Within r²SCAN, Ti7Al6 in R-3m is found to have a closest Ti–Ti contact distance of 2.33 Å, a closest Al–Al contact distance of 2.57 Å and a nearest-neighbour Ti–Al distance of 2.65 Å.
Within r²SCAN, intermetallic VFeNiGa in F-43m is found to have a nearest-neighbour Fe–Ga distance of 2.50 Å, a nearest-neighbour V–Fe distance of 2.50 Å and a nearest-neighbour V–Ni distance of 2.50 Å.